{"compound": "MgVPd6", "space_group": "P4/mmm, No. 123", "method": "r²SCAN", "heat of formation [eV/atom]": -0.4}
{"compound": "YBiIrO6", "space_group": "P-31c, No. 163", "method": "r²SCAN", "heat of formation [eV/atom]": -1.7}